Within RPBE ΔSCF on r²SCAN+rVV10 geometries, a surface Ir atom (bonded to 9 Ir, and to C and Ni of the adsorbate; 0.2 Å above the adsorbate-free surface's top heavy atom; one of 2 alike) beside the adsorbed product of the step Ni(CO)4 → Ni(CO)3* + CO* on bare Ir(111) (coverage 0.98 per nm²) (remark: its lab check passed, but had no case like this; the product may have lower forms) is found to have a binding energy of the Ir 4f7/2 photoemission line (zero at the Fermi level, calibrated using one measured line) of 60.84 eV and an iridium 4f7/2 core-electron binding energy shift (ΔCEBE) from the same level in the substrate of 0.03 eV.

CCHCHC* on Al/Ru-terminated RuAl(110) was studied in r²SCAN+rVV10//rev-vdW-DF2 (remark: the same calculation in rev-vdW-DF2 missed its lab check; the slab's lower magnetic state isn't used), where its formation energy relative to CH<sub>4</sub>(g) and H<sub>2</sub>(g) equals 4.67 eV.

one HF molecule on freestanding 1H-MoS<sub>2</sub> monolayer with a one-ring vacancy cluster of three Mo and three S atomic columns (dissociated, chemisorbed) was studied in rev-vdW-DF2 on r²SCAN+rVV10 geometries (remark: one such state, which may not be the lowest), where its net magnetic moment equals 0.00 Bohr magnetons.

Within r²SCAN+rVV10, the ligand transfer O* + TiF4 → O-TiF3* + F*, which hands F to a top Zr atom (originally bonded to 6 O) on clean m-ZrO<sub>2</sub>(-111) (periodic surface cell, 1.33 nm² in area) is found to have a d_F-Zr (new bond, product) of 1.93 angstrom and a d_Ti-O (new bond, product) of 2.12 angstrom.

Within HSE06 on r²SCAN geometries, an H atom (of a hydroxyl; nearest O at 0.993 and 1.74 Å; its O has In at 2.23 Å (which has 5 O), In at 2.25 Å (5 O), In at 2.29 Å (6 O)) at interstitial H (charge +1; as a hydroxyl; nearest metals Zn at 2.3 Å, In at 2.6 Å, In at 2.7 Å, In at 2.8 Å and In at 3.0 Å) in amorphous In-Zn-O with In:Zn = 2:1 (remark: such values missed their lab check, which had only other elements; a learned potential made the glass) is found to have a quadrupolar coupling C_Q(²H) of 0.211 MHz and an asymmetry parameter of the nuclear quadrupole interaction of 0.06.

Within ωB97M-V/SMD//B3LYP-D4, Si-Cl bond cleavage in Si(SiH<sub>3</sub>)<sub>3</sub>-Cl (cluster model of halogen-etched Si) by aqueous HF<sub>2</sub>⁻ (cluster-continuum, 1 added explicit waters, etchant at 1 M, addition–elimination via an adduct) (remark: this method missed its lab check; with so few waters the barrier may be far off) is found to have a ΔG‡ component at 25 °C from the electronic energy in vacuum of -123.4 kJ mol⁻¹, a ΔΔG‡_solv (continuum model, 25 °C) of 81.2 kJ mol⁻¹, a zero-point correction to the Gibbs free energy barrier at 25 °C of 8.4 kJ mol⁻¹, a ΔH<sub>therm</sub> contribution to ΔG‡(25 °C) of 1.6 kJ mol⁻¹ and a −TΔS‡ at 25 °C of 47.3 kJ mol⁻¹.

the elementary step HCOOH* → COOH* + H* on EtCp-covered Rh(211) (1.7 EtCp nm⁻²) (slab area 1.78 × 10⁻¹⁴ cm² per cell) was studied in r²SCAN+rVV10//rev-vdW-DF2 (remark: the same calculation in rev-vdW-DF2 missed its lab check on clean surfaces' barriers; the slab's lower magnetic state isn't used; the clean surface's cell may differ in width), where its change in apparent activation energy relative to the clean surface, both measured from the gas phase equals 0.01 eV.

Within r²SCAN ΔSCF on HSE06 geometries, an O atom (bonded to 3 Hf at 1.99 to 2.27 Å; 3.3 Å from the defect's centre; 4.3 Å into the amorphous Hf0.5Zr0.5O2 from the interface) at interstitial H (charge -2; spin moment 1 μB; 4.5 Å into the amorphous Hf0.5Zr0.5O2 from the interface) in a stack of a-Hf<sub>0.5</sub>Zr<sub>0.5</sub>O<sub>2</sub>/a-SiO<sub>2</sub> stack (remark: atoms' shifts narrowly missed their lab check; one small model of the interface; the mean of any spin-split line; includes a wider rearrangement of the stack) is found to have an O 1s core-electron binding energy shift (ΔCEBE), zeroed at the interior average of the amorphous Hf<sub>0.5</sub>Zr<sub>0.5</sub>O<sub>2</sub> film without the defect of -0.70 eV.

Within HSE, the point defect Sc<sub>Hf</sub> in HZO (HfZrO<sub>4</sub>) [Pc] (polar orthorhombic phase, Hf and Zr in alternate (001) planes, charge +1, spin 1, about C1 symmetry, nucleus: O with 2 Zr at 2.06 to 2.14 Å and 1 Hf at 2.15 Å, 2.68 Å from the atom with the most spin) (remark: a lower, rearranged state exists) is found to have a ¹⁷O A<sub>iso</sub> of -2.58 MHz, an anisotropic ¹⁷O hyperfine coupling constant b (A∥ = a + 2b) of -3.55 MHz, a quadrupolar coupling constant χ of oxygen-17 of 0.94 MHz, a nuclear quadrupole coupling asymmetry η of 0.84, a Voronoi spin population of the atom of 0.038 electrons and a net s-electron spin within the atom's projector augmented-wave sphere of 0.001 electrons.

The band of the O-C stretch of CH3 bonded to O (mixed with the bend of CH bonded to two C and Hf; 2 modes per cell) at the reacting site after the step O-H* + Hf(MeCp)2Me(OMe) → O-Hf(MeCp)2(OMe)* + CH4 on α-cristobalite SiO2(101) with 4.9 single silanols per nm² (1.6 nm² cell) was studied in r²SCAN+rVV10 (remark: the product may have lower forms), where its avg. bond length (stretching bonds) equals 1.420 angstrom, its bond-parallel Cartesian force constant k<sub>∥</sub> between the two bonded atoms equals 20.3 eV/Å² and its contribution of the assigned motion to the band equals 40 %.

Within binary-encounter-Bethe (BEB) theory on G0W0 levels//ωB97X-D3(BJ), gaseous Cr(CO)4(NH3) (name: amminetetracarbonylchromium) (remark: not checked against measurements) is found to have a peak electron-impact TICS of 20.7 Å² and an incident electron energy at maximum ionization cross section of 90 eV.

Within rev-vdW-DF2, loss of a C atom from COH* to the Si/Ti-terminated Ti<sub>5</sub>Si<sub>3</sub>(0001) surface, leaving OH* + C* (remark: not checked against measurements; the program warned about an electronic state; an adsorbed atom has sunk below the surface) is found to have a Δ<sub>r</sub>E for separately adsorbed species of -4.66 eV.

Sodium interstitial at the 90° Shockley partial in silicon (Si) [Fd-3m] (Burgers vector 1/6⟨112⟩, line along ⟨110⟩, glide plane (111), core structure: glide set, with the single-period reconstruction, one defect per 15.4 Å of line) was studied in HSE06 on r²SCAN geometries (remark: the same calculation in r2SCAN missed its lab check; the clean core has a lower form, which was corrected for), where its binding energy to the dislocation in charge state +1 (positive = attractive) equals 1.31 eV.

H_i defect in amorphous In-Sn oxide, cation ratio In:Sn = 9:1 (structure 6, 153 atoms per cell) was studied in HISS (remark: a learned potential made the glass; not checked against measurements), where its E<sub>CBM</sub> − ε(+1/-1) for the lowest-energy site at each q (hydride only at q = -1) equals -1.22 eV and its (+1/-1) charge transition level below the conduction band minimum, between the most stable site of each charge state equals -0.78 eV.

Within HISS, an O vacancy near the interface of HfSiO4 on Si(001) (7.4 Å into the amorphous HfSiO4 from interface 2, the lower (001) face of Si against HfSiO4, at a site bonded to 1 Hf + 1 Si) (remark: one site in one model; a metastable level in HSE06; not converged with the cell's size; a lower structure may be missing; the same calculation in HSE06 missed its lab check) is found to have an energy of the +2/+1 charge transition level above the valence-band maximum of silicon of 0.64 eV.

Within r²SCAN+rVV10, (111)-oriented polar orthorhombic ZrO<sub>2</sub> (space group Pca2_1) between short-circuited (0001)-oriented ruthenium electrodes (6 cation planes thick, hcp Ru strained to fit the film, abrupt single-domain model, polarization counted from cubic fluorite, with 1/2 O removed for each outermost cation at its top interface, polarized toward the top interface, at the interface that the polarization points toward) (remark: not checked against measurements) is found to have a density of atomic contacts across the interface between film-side O and electrode-side Ru of 4.4 per nm², a shortest O(film)–Ru(electrode) distance of 2.15 angstrom, an average O(film)–Ru(electrode) contact distance of 2.23 angstrom, a density of atomic contacts across the interface between film-side Zr and electrode-side Ru of 35.0 per nm², a shortest Zr(film)–Ru(electrode) distance of 2.64 angstrom and an average Zr(film)–Ru(electrode) contact distance of 3.16 angstrom.

A Zn atom (bonded to 5 O; 3.60 Å from the defect) at an O vacancy holding one H (charge +1; as H on metal; the missing O was bonded to 4 Zn; nearest metals Zn at 1.9 Å, Zn at 2.0 Å, Zn at 2.0 Å, Zn at 2.4 Å and Zn at 3.1 Å) in amorphous Ga-Zn-O with Ga:Zn = 1:5 was studied in LAK on r²SCAN geometries (remark: such values missed their lab check; a learned potential made the glass), where its ⁶⁷Zn C_Q equals 18.6 MHz.

Within optB88-vdW//rev-vdW-DF2, the reaction TaH(NH2)Cp2* → Ta(NH2)Cp2* + H* on N-terminated ε-TaN(10-11) (remark: the same calculation in rev-vdW-DF2 missed its lab check; an adsorbate's ring lies on the surface, and has nearly left its metal) is found to have an activation barrier relative to the adsorbed reactant of 0.71 eV.

Within r²SCAN with half a core hole, an O atom (neighbours Ga at 1.80 Å (which has 4 O), Ga at 1.85 Å (4 O), Zn at 2.00 Å (4 O); 3.36 Å from the defect) at an O vacancy (charge +2; the missing O was bonded to 2 Ga and 1 Zn; nearest metals Zn at 2.6 Å, Ga at 2.9 Å, Ga at 3.0 Å, Ga at 3.1 Å and Ga at 3.2 Å) in amorphous Ga-Zn oxide (Ga:Zn = 2:1) (1 eV broadening, energy scale calibrated to ZnO's measured peak) (remark: such values missed their lab check; a learned potential made the glass) is found to have a rising-edge energy at 0.25 Mb in the O K-edge absorption spectrum of 532.71 eV, a center of mass of the O K-edge XAS spectrum between 528 and 548 eV of 539.34 eV, an O K-edge XAS peak position (1st of 2 peaks) of 536.3 eV and an O K-edge photoabsorption peak location (no. 2 of 2) of 539.0 eV.

Within r²SCAN, an H atom (of a hydroxyl; nearest O at 0.963 and 2.13 Å; its O has Ga at 2.03 Å (which has 5 O), In at 2.22 Å (6 O), In at 2.23 Å (5 O)) at interstitial H (charge +1; as a hydroxyl; nearest metals Zn at 2.4 Å, Ga at 2.5 Å, Ga at 2.5 Å, In at 2.7 Å and In at 2.8 Å) in In-Ga-Zn oxide (amorphous, 1:4:1 metal atomic ratio) (remark: such values missed their lab check, which had only other elements; a learned potential made the glass) is found to have a quadrupolar coupling C_Q(²H) of 0.303 MHz and an asymmetry parameter of the nuclear quadrupole interaction of 0.03.

Within LAK on r²SCAN geometries, anatase TiO2 (I41/amd) with F on 3.12% of the O sites (1.8×10²¹ cm⁻³) (periodic array of neutral dopants, at the undoped r2SCAN lattice, no spin-orbit coupling) (remark: not checked against measurements) is found to have a shift of the valence band maximum on doping, referenced to the host atomic cores of -0.095 eV, a remaining spectral weight at the top of the valence band of 95 %, a proportion of the VBM wavefunction residing on F of 0.1 %, an E<sub>C</sub>(doped) − E<sub>C</sub>(undoped) with the host cores aligned of 0.039 eV, a CBM spectral weight of 98 % and a F contribution to the conduction band minimum of 0.0 %.

Within r²SCAN molecular dynamics, one impact of a neutral 5 eV H atom on monolayer of WS2 (incident along the normal, on a line that passes 0.49 Å from S at the top and 1.42 Å from W 1.6 Å below the top, slab at 0 K) (remark: not checked against measurements; one trajectory, not a mean) is found to have a residual broken-bond count in the slab of 0.00.

Within HSE06 on r²SCAN geometries, an O atom (bonded to 2 Ga and 1 Zn; 2.92 Å from the defect) at an O vacancy with one H 2.9 Å away (charge -1; as H on metal; the missing O was bonded to 3 Ga; the metals nearest to the vacant site are Ga at 1.6 Å, Ga at 1.6 Å, Ga at 2.1 Å, Ga at 3.4 Å and Ga at 3.4 Å) in amorphous Ga-Zn-O with Ga:Zn = 5:1 (remark: such values missed their lab check; a learned potential made the glass; metals trap two of the electrons) is found to have a ¹⁷O quadrupolar coupling constant C_Q of 4.96 MHz.

the gas-phase protolysis MoH2(EtCp)2 + N2H4 → MoH2(NH2NH)(EtCp) + EtCpH (EtCpH: 1-ethylcyclopentadiene) was studied in ωB97X-D3(BJ), where its entropy of the singlet transition state relative to the separated reactants at 298 K and 1 bar equals -181.8 J/(mol K) and its ZPE correction to the singlet barrier height measured from the isolated reactants equals -8.7 kJ mol⁻¹.

The band of the bend of OH bonded to two Al and Hf (the higher in wavenumber of 2 such; 2 modes per cell) at the reacting site before the step O-H* + O-Hf(OH)3* → (O)2Hf(OH)2* + H2O (earlier: HfCl4 binds at O-H and loses Cl as HCl, then H2O replaces the grafted group's Cl with OH, releasing HCl (three times)) on hydroxylated (0001) surface of α-Al<sub>2</sub>O<sub>3</sub> at a bridging OH coverage of 15.3 nm⁻² (computational cell 1.4 nm² in area) was studied in GGA-PBEsol (remark: not checked against measurements; rough, from few k-points), where its IR intensity per cell summed over both in-plane directions equals 200 km/mol.

the gas-phase dissociative ionization e⁻ + ZrCl4(NCMe) → ZrCl4 + MeCN⁺ + 2 e⁻ (NCMe: acetonitrile) was studied in CCSD(T)//ωB97X-D3(BJ) (remark: not checked against measurements), where its minimum energy thermochemically required for the reaction at 0 K equals 12.87 eV.

Within HSE, C_i near the interface of nitrided SiO<sub>2</sub> with polar-face 4H-SiC (5.6 Å into the amorphous SiO2 from interface 2, the C face, (000-1), of 4H-SiC against nitrided SiO2, bonded to 2 O + 1 Si at charge +2, bonded to 1 O + 2 Si at charge -2) (remark: one site in one model; a metastable level; includes a wider rearrangement of the stack; this method missed its lab check) is found to have a Fermi level above the 4H-SiC VBM at which charge states +1 and 0 have equal formation energy of 0.68 eV, a depth of the +1/0 charge transition level below the conduction band edge of 4H-SiC of 2.45 eV, a (+1/0) charge transition level above the a-SiO<sub>2</sub> VBM of 3.00 eV and a trap level (+1/0) below E<sub>C</sub> of a-SiO<sub>2</sub> of 4.47 eV.

Within r²SCAN, Be on In's site next to P on In's site in zinc-blende InP [F-43m] (charge -1, Cs symmetry, local vibrational mode: the highest of 13 found about its light atoms) (remark: further local modes may be missing; the cell may be too small) is found to have a KE(defect Be)/KE(mode) of 0.82, a squared amplitude of the normalised mass-weighted eigenvector on a P atom 2.24 Å from the defect Be, larger of 2 such values of 0.09, a kinetic energy fraction of the mode localized on the smaller contributor of the 2 P neighbors at 2.24 Å from the defect Be of 0.06 and an angle of the mode eigenvector to a ⟨110⟩ axis at the defect's beryllium atom of 14 degrees.

An O atom (bonded to 2 In and 1 Zn; to 2 In and 2 Zn without the defect; 3.76 Å from the defect) at interstitial H (charge +1; as a hydroxyl; nearest metals Zn at 2.3 Å, Zn at 2.4 Å, Ga at 2.8 Å, Zn at 3.1 Å and Ga at 3.2 Å) in In-Ga-Zn oxide (amorphous, 1:1:2 metal atomic ratio) was studied in r²SCAN (remark: not checked against measurements; a learned potential made the glass; without the cell's charged background, about 0.2 eV higher per unit of positive charge; with the core hole its sign may differ), where its initial-state ΔBE(O 1s) vs. the O mean in the defect-free film equals -0.16 eV and its O 1s BE shift (initial state only, same atom, defective minus pristine) equals 0.01 eV.

Vacancy-mediated Ga diffusion in niobium monocarbide (NbC) [Fm-3m] (substituting for Nb, as a complex with a vacant Nb site) was studied in PBEsol on r²SCAN geometries (remark: not checked against measurements; the ideal crystal is unstable in this method), where its E<sub>b</sub>(solute–vacancy), with E<sub>b</sub> > 0 for attraction equals -0.02 eV.

Within PW6B95-D3(BJ) on a saddle from the learned potential OrbMol-v2, the gas-phase reaction CoCp(CO) + Si(OH)3(Si(OH)3) → Co(Si(OH)3)2Cp(CO) (second reactant: a molecular model of an oxygen vacancy, which is an Si-Si bond; surface modeled: silica) (remark: not checked against measurements; DFT didn't confirm this saddle) is found to have a triplet-path energy of transition state 2 of 2 relative to the isolated reactants (electronic, no ZPE) of -23.5 kJ mol⁻¹.

aqueous-phase Ga–O bond scission via O-attack of NH<sub>2</sub>OH on the Ga<sub>2</sub>O<sub>3</sub> model cluster Ga(OH)<sub>2</sub>(H<sub>2</sub>O)-OGa(OH)<sub>2</sub>(H<sub>2</sub>O) (microsolvated by 3 extra waters, 1 mol/L etchant, metal binds the entering ligand first) was studied in ωB97M-V/C-PCM//B3LYP-D4 (remark: this method missed its lab check; the metal has fewer neighbors than in many solids, so may react far more easily than its film; the metal may hold too few waters; ωB97M-V's barriers on metals are below measured ones; forms with a further bridge, which can be much lower, were left out), where its ΔG‡(25 °C, largest rise from reactants or any earlier minimum) equals 32.2 kJ mol⁻¹ and its log10 k (Eyring, per bond, k in s⁻¹, 25 °C, 1 M etchant) equals 7.2.